Computed values

formula; symmetry; case; theory; remark; result
NbTa2AsO10; Amm2, orthorhombic; (001) plane strained biaxially by +3%; PBE; -; "d_max from O to its first coordination shell 2.031 Å; lattice strain perpendicular to the (001) planes -1.830 %"
SnO2; C2, monoclinic; (001) plane strained biaxially by -2%; PBEsol; -; "d_max from O to its first coordination shell 1.970 Å; lattice strain perpendicular to the (001) planes 2.122 %"
Al3As2PO12; C2, monoclinic; uniaxial strain ε = -1.6% along [001]; PBE; -; "d_max from O to its first coordination shell 1.768 Å; mean ε_trans 0.388 %"
KLaRu2O6; Amm2; +1.5% biaxial strain in the (001) plane; PBEsol; -; "d_max from O to its first coordination shell 2.068 Å; lattice strain perpendicular to the (001) planes -1.524 %"
Mg3CdZn2O6; Cm; +1% biaxial strain in the (001) plane; PBE; -; "d_max from O to its first coordination shell 2.218 Å; lattice strain perpendicular to the (001) planes -1.101 %"
PbPdCo2O4; P2/m; -1.5% uniaxial strain along [010]; PBEsol; -; "d_max from O to its first coordination shell 2.180 Å; mean ε_trans 0.390 %"
SnSi2O6; C2, monoclinic; (001) plane strained biaxially by -0.75%; PBEsol; -; "d_max from O to its first coordination shell 1.648 Å; lattice strain perpendicular to the (001) planes 0.315 %"
ordered VTa0.5Nb0.5O4; C2/m, monoclinic; (100) plane strained biaxially by -1.5%; LDA; -; "d_max from O to its first coordination shell 2.000 Å; lattice strain perpendicular to the (100) planes 1.906 %"
NaLiTi2O4; C2/m; +1% biaxial strain in the (001) plane; PBEsol; -; "d_max from O to its first coordination shell 2.286 Å; lattice strain perpendicular to the (001) planes -0.444 %"
WTiO5; Amm2, orthorhombic; uniaxial strain ε = +1.5% along [001]; PBE; -; "d_max from O to its first coordination shell 2.060 Å; mean ε_trans -0.336 %"
HfGeSi4O12; C2, monoclinic; under 3 GPa pressure; PBEsol; doubtful; d_max from O to its first coordination shell 1.757 Å
MoTeO6; Pmn21, orthorhombic; -; rev-vdW-DF2; -; d_max from O to its first coordination shell 2.002 Å
ordered W0.5Mo0.5O3; P21/m, monoclinic; (001) plane strained biaxially by +0.75%; rev-vdW-DF2; -; "d_max from O to its first coordination shell 2.065 Å; lattice strain perpendicular to the (001) planes -1.130 %"
Sr2HfZrO6; Pmm2; at 12 GPa; PBEsol; -; "d_max from O to its first coordination shell 2.065 Å; change in cell volume -6.266 %"
NbTa2TiO8; Immm, orthorhombic; under 4 GPa pressure; r²SCAN; -; "d_max from O to its first coordination shell 2.054 Å; change in cell volume -1.561 %"
ordered Hf0.75Zr0.25O2; Pmm2, orthorhombic; -; PBE; -; d_max from O to its first coordination shell 2.077 Å